Simulation summary

Formula; Symmetry; System; Theory; Remark; Electron effective mass [m0]
ordered BaSn0.25Ge0.75O3; #1; (001) plane strained biaxially by +2%; r²SCAN; -; 0.54
C4H12CuN2O4; #14; at a pressure of 1 GPa; r²SCAN; -; 4.57
carbon ditelluride; #60; -; HSE12s; doubtful; 0.73
SrCaSe4; P4/nbm; -; DFT-LDA; doubtful: the gap is so narrow that the bands may be inverted; 0.38
C10H8N2S; #2; at a pressure of 1.5 GPa; TM; -; 2.43
Al4ZrGeS10; Amm2; -0.5% biaxial strain in the (100) plane; GGA-PBEsol; doubtful; 0.75
ordered LiMg0.5Cd0.5F3; #123; -; r²SCAN+D3(BJ); -; 0.60
C10H4Br2N4S4; #14; at a pressure of 4 GPa; r²SCAN+D3(BJ); -; 1.49
CaLa2HfO6; #187; -; r²SCAN; -; 0.79
CaCu3InS4; Ama2; -; AM05; -; 0.20
CsAuSe2; #127; at a pressure of 0.5 GPa; GGA-PBEsol; -; 0.51
ZrMo2O8; C2/m; -0.8% uniaxial strain along [001]; vdW-DF-cx; -; 0.95
BaBiSbO6; #149; -; PBEsol+D3(BJ); -; 0.46
B4SbAsP2; #6; +4.5% shear deformation between [010] and [001]; AM05; doubtful: the gap is so narrow that the bands may be inverted; 0.31
2H-SnS2; P-3m1; +2.4% shear strain between [1-100] and [11-20]; rev-vdW-DF2; -; 0.39
C10H6Cl2N2S2; #2; at a pressure of 2 GPa; optB88-vdW; -; 0.81
CsAsCl6; #216; -; r²SCAN; -; 0.78
mercuric cyanamide; #14; at a pressure of 8 GPa; rev-vdW-DF2; -; 0.50
Sr3SiN3; #148; -; SCAN; -; 1.70
Li5PSe; #123; -; GGA-PBEsol; -; 0.46
C4H10N4O2; #14; -; HSE06+D3; doubtful; 2.71
pyrochlore lanthanum zirconium oxide; -; -; GGA-PBEsol; -; 0.98
LuSiNO2; #74; constrained to the LuTiNO2 lattice; GGA-PBEsol; -; 0.61
ordered Sr2AsCl0.5Br0.5; #74; -; OFR2; -; 0.41
Cd2InBiO6; R3; -; r²SCAN; -; 0.14
C5H4I2OS2; #15; -; HSE06+D3(BJ); -; 1.05
Cs2PdHg2Cl8; #12; constrained to the Rb2PdHg2Cl8 lattice; HSE; -; 1.84
Cd3Hg2S5; Imm2; +1.5% biaxial strain in the (001) plane; GGA-PBEsol; doubtful: the gap is so narrow that the bands may be inverted; 0.04
BiAsTe3; P21/m; -; r²SCAN; -; 0.13
Na2InBiI6; #146; -; DFT-LDA; doubtful; 0.59
Ga4Ge4Te3S; Pm; -; r²SCAN+D3(BJ); -; 0.16
rhombohedral Lu6MoO12; -; -; MS-B86bl; doubtful; 2.65